We ran r2SCAN+rVV10 on the Cr(110)/w-GaN(0001)/Cr(110) capacitor in short circuit (8 cation planes thick, bcc Cr strained to fit the film, single domain, planes counted from the interface that the polarization points away from) (remark: not checked against measurements; an interface reacted) and found that its out-of-plane polar offset Δz(cation–anion) at cation plane 7 is 0.66 Å and its out-of-plane polar offset Δz(cation–anion) at cation plane 8 is 0.72 Å. We ran r2SCAN+rVV10 on a short-circuited Pt(001)/PbTiO$_{3}$(001)/Pt(001) capacitor with a tetragonal P4mm film (16 cation planes thick, ending in TiO2 below and PbO above, fcc Pt strained to fit the film, abrupt single-domain model, polarized toward the top interface, planes counted from the interface that the polarization points away from) (remark: not checked against measurements) and found that its out-of-plane polar offset Δz(cation–anion) at cation plane 7 is 0.35 Å, its out-of-plane polar offset Δz(cation–anion) at cation plane 8 is 0.48 Å, its out-of-plane polar offset Δz(cation–anion) at cation plane 9 is 0.35 Å, its out-of-plane polar offset Δz(cation–anion) at cation plane 10 is 0.48 Å, its out-of-plane polar offset Δz(cation–anion) at cation plane 11 is 0.35 Å and its out-of-plane polar offset Δz(cation–anion) at cation plane 12 is 0.48 Å. We ran r2SCAN+rVV10 on a shorted capacitor of wurtzite GaN (0001) between Ta(110) electrodes (8 cation planes thick, bcc Ta strained to fit the film, single domain, planes counted from the interface that the polarization points away from) (remark: not checked against measurements; an interface reacted) and found that its out-of-plane polar offset Δz(cation–anion) at cation plane 7 is 0.67 Å and its out-of-plane polar offset Δz(cation–anion) at cation plane 8 is -0.97 Å. We ran r2SCAN+rVV10 on the Al(111)/w-Zn$_{0.67}$Mg$_{0.33}$O(0001)/Al(111) capacitor in short circuit (8 cation planes thick, ordered alloy with zigzag chains of the rarer cation, fcc Al strained to fit the film, single domain, planes counted from the interface that the polarization points away from) (remark: not checked against measurements; an electrode reconstructed; an interface reacted) and found that its out-of-plane polar offset Δz(cation–anion) at cation plane 7 is 0.66 Å and its out-of-plane polar offset Δz(cation–anion) at cation plane 8 is -1.15 Å. We ran r2SCAN+rVV10 on a (001)-oriented SrRuO$_{3}$/P4mm-PbTiO$_{3}$/SrRuO$_{3}$ heterostructure with SrO-terminated electrodes under short-circuit boundary conditions (17 cation planes thick, ending in TiO2, cubic perovskite SrRuO3 strained to fit the film, abrupt single-domain model, with Sn in place of all the outermost cations at its top interface, polarized toward the top interface, planes counted from the interface that the polarization points away from) (remark: not checked against measurements) and found that its out-of-plane polar offset Δz(cation–anion) at cation plane 7 is 0.13 Å, its out-of-plane polar offset Δz(cation–anion) at cation plane 8 is 0.15 Å, its out-of-plane polar offset Δz(cation–anion) at cation plane 9 is 0.13 Å, its out-of-plane polar offset Δz(cation–anion) at cation plane 10 is 0.15 Å, its out-of-plane polar offset Δz(cation–anion) at cation plane 11 is 0.13 Å and its out-of-plane polar offset Δz(cation–anion) at cation plane 12 is 0.15 Å. When (0001)-oriented wurtzite-type AlN between N-terminated WN(0001) electrodes at zero bias (t = 8 cation planes, WN (NiAs type) strained to film, abrupt, single-domain, planes numbered along +P) is calculated with r2SCAN+rVV10 (remark: not checked against measurements; an electrode reconstructed), the out-of-plane polar offset Δz(cation–anion) at cation plane 7 is 0.59 Å and the out-of-plane polar offset Δz(cation–anion) at cation plane 8 is 0.62 Å. We ran r2SCAN+rVV10 on a short-circuited Pd(001)/BaTiO$_{3}$(001)/Pd(001) capacitor with a tetragonal P4mm film (17 cation planes thick, ending in TiO2, fcc Pd strained to fit the film, abrupt single-domain model, planes counted from the interface that the polarization points away from) (remark: not checked against measurements) and found that its out-of-plane polar offset Δz(cation–anion) at cation plane 7 is 0.11 Å, its out-of-plane polar offset Δz(cation–anion) at cation plane 8 is 0.09 Å, its out-of-plane polar offset Δz(cation–anion) at cation plane 9 is 0.10 Å, its out-of-plane polar offset Δz(cation–anion) at cation plane 10 is 0.09 Å, its out-of-plane polar offset Δz(cation–anion) at cation plane 11 is 0.11 Å and its out-of-plane polar offset Δz(cation–anion) at cation plane 12 is 0.08 Å. We ran r2SCAN+rVV10 on the Pt(111)/w-Al$_{0.67}$Sc$_{0.33}$N(0001)/Pt(111) capacitor in short circuit (8 cation planes thick, ordered alloy with zigzag chains of the rarer cation, at -2% biaxial strain, fcc Pt strained to fit the film, abrupt single-domain model, planes counted from the interface that the polarization points away from) (remark: not checked against measurements) and found that its out-of-plane polar offset Δz(cation–anion) at cation plane 7 is 0.58 Å and its out-of-plane polar offset Δz(cation–anion) at cation plane 8 is 0.63 Å. We ran r2SCAN+rVV10 on a short-circuited Al(001)/BaTiO$_{3}$(001)/Al(001) capacitor with a tetragonal P4mm film (17 cation planes thick, ending in TiO2, fcc Al strained to fit the film, abrupt single-domain model, planes counted from the interface that the polarization points away from) (remark: not checked against measurements) and found that its out-of-plane polar offset Δz(cation–anion) at cation plane 7 is 0.14 Å, its out-of-plane polar offset Δz(cation–anion) at cation plane 8 is 0.11 Å, its out-of-plane polar offset Δz(cation–anion) at cation plane 9 is 0.13 Å, its out-of-plane polar offset Δz(cation–anion) at cation plane 10 is 0.10 Å, its out-of-plane polar offset Δz(cation–anion) at cation plane 11 is 0.11 Å and its out-of-plane polar offset Δz(cation–anion) at cation plane 12 is 0.08 Å. When a short-circuited Pt(001)/BaTiO$_{3}$(001)/Pt(001) capacitor with a tetragonal P4mm film (17 cation planes thick, ending in TiO2, fcc Pt strained to fit the film, abrupt single-domain model, planes counted from the interface that the polarization points away from) is calculated with r2SCAN+rVV10 (remark: not checked against measurements), the out-of-plane polar offset Δz(cation–anion) at cation plane 7 is 0.11 Å, the out-of-plane polar offset Δz(cation–anion) at cation plane 8 is 0.09 Å, the out-of-plane polar offset Δz(cation–anion) at cation plane 9 is 0.11 Å, the out-of-plane polar offset Δz(cation–anion) at cation plane 10 is 0.09 Å, the out-of-plane polar offset Δz(cation–anion) at cation plane 11 is 0.11 Å and the out-of-plane polar offset Δz(cation–anion) at cation plane 12 is 0.08 Å. We ran r2SCAN+rVV10 on the Pt(111)/w-AlN(0001)/Pt(111) capacitor in short circuit (16 cation monolayers numbered in the direction of the polarization, single-domain state, abrupt contacts to face-centred cubic Pt strained onto the film) (remark: not checked against measurements; an electrode reconstructed) and found that its out-of-plane polar offset Δz(cation–anion) at cation plane 7 is 0.59 Å, its out-of-plane polar offset Δz(cation–anion) at cation plane 8 is 0.59 Å, its out-of-plane polar offset Δz(cation–anion) at cation plane 9 is 0.59 Å, its out-of-plane polar offset Δz(cation–anion) at cation plane 10 is 0.59 Å, its out-of-plane polar offset Δz(cation–anion) at cation plane 11 is 0.59 Å and its out-of-plane polar offset Δz(cation–anion) at cation plane 12 is 0.59 Å. We ran r2SCAN+rVV10 on a shorted capacitor of wurtzite Al0.67Sc0.33N (0001) between Au(111) electrodes (8 cation planes thick, ordered alloy with zigzag chains of the rarer cation, fcc Au strained to fit the film, abrupt single-domain model, planes counted from the interface that the polarization points away from) (remark: not checked against measurements; an electrode reconstructed) and found that its out-of-plane polar offset Δz(cation–anion) at cation plane 7 is 0.46 Å and its out-of-plane polar offset Δz(cation–anion) at cation plane 8 is 0.52 Å. When a shorted capacitor of wurtzite Al0.75Sc0.25N (0001) between Zr-ended ZrN(111) electrodes (8 cation planes thick, ordered alloy with zigzag chains of the rarer cation, rock-salt ZrN strained to fit the film, abrupt single-domain model, planes counted from the interface that the polarization points away from) is calculated with r2SCAN+rVV10 (remark: not checked against measurements), the out-of-plane polar offset Δz(cation–anion) at cation plane 7 is 0.57 Å and the out-of-plane polar offset Δz(cation–anion) at cation plane 8 is 0.56 Å. We ran r2SCAN+rVV10 on a shorted capacitor of polar (Pca21) Hf0.5Zr0.5O2 (001) between W(110) electrodes (8 cation planes thick, ordered alloy, bcc W strained to fit the film, abrupt single-domain model, polarization counted from cubic fluorite, with W in place of all the outermost cations and 1 O added for each outermost cation at its top interface, polarized away from the top interface, planes counted from the interface that the polarization points away from) (remark: not checked against measurements; the film became distorted at an interface) and found that its out-of-plane polar offset Δz(cation–anion) at cation plane 7 is 0.29 Å. When the short-circuited TiN(111)/wz-Al$_{0.67}$Sc$_{0.33}$N(0001)/TiN(111) heterostructure with each electrode terminated by its Ti plane (8 cation planes thick, ordered alloy with zigzag chains of the rarer cation, at +2% biaxial strain, rock-salt TiN strained to fit the film, abrupt single-domain model, planes counted from the interface that the polarization points away from) is calculated with r2SCAN+rVV10 (remark: not checked against measurements), the out-of-plane polar offset Δz(cation–anion) at cation plane 7 is 0.47 Å and the out-of-plane polar offset Δz(cation–anion) at cation plane 8 is 0.50 Å. We ran r2SCAN+rVV10 on FE BaTiO$_{3}$ (tetragonal, P4mm, (001) orientation) contacted on both sides by TiC(001) electrodes shorted together (16 cation planes thick, ending in TiO2 below and BaO above, rock-salt TiC strained to fit the film, abrupt single-domain model, polarized away from the top interface, planes counted from the interface that the polarization points away from) (remark: not checked against measurements; the electrode is strained by up to 8.2%) and found that its out-of-plane polar offset Δz(cation–anion) at cation plane 7 is 0.13 Å, its out-of-plane polar offset Δz(cation–anion) at cation plane 8 is 0.14 Å, its out-of-plane polar offset Δz(cation–anion) at cation plane 9 is 0.12 Å, its out-of-plane polar offset Δz(cation–anion) at cation plane 10 is 0.14 Å, its out-of-plane polar offset Δz(cation–anion) at cation plane 11 is 0.12 Å and its out-of-plane polar offset Δz(cation–anion) at cation plane 12 is 0.13 Å. When a (001)-oriented SrRuO$_{3}$/P4mm-BaTiO$_{3}$/SrRuO$_{3}$ heterostructure with SrO-terminated electrodes under short-circuit boundary conditions (t$_{FE}$ = 17 cation layers, TiO$_{2}$-terminated, film strain ε$_{xx}$ = ε$_{yy}$ = -0.6%, cubic perovskite SrRuO$_{3}$ strained to the FE lattice, sharp interfaces, single domain, layer index starting at the interface at the tail of P) is calculated with r2SCAN+rVV10 (remark: not checked against measurements), the out-of-plane polar offset Δz(cation–anion) at cation plane 7 is 0.11 Å, the out-of-plane polar offset Δz(cation–anion) at cation plane 8 is 0.08 Å, the out-of-plane polar offset Δz(cation–anion) at cation plane 9 is 0.11 Å, the out-of-plane polar offset Δz(cation–anion) at cation plane 10 is 0.08 Å, the out-of-plane polar offset Δz(cation–anion) at cation plane 11 is 0.11 Å and the out-of-plane polar offset Δz(cation–anion) at cation plane 12 is 0.08 Å.